* Sc2MoO6 [I-42m]: vdW-DF-cx mh* (harmonic average over directions) 1.964 mₑ
* Al5P4As [Imm2]: LDA mh* (harmonic average over directions) 0.436 mₑ
* Na4H2O2BrCl [Pm]: OFR2 (remark: doubtful) mh* (harmonic average over directions) 1.371 mₑ
* KNO3 [R3m]: PBEsol (remark: doubtful) mh* (harmonic average over directions) 3.385 mₑ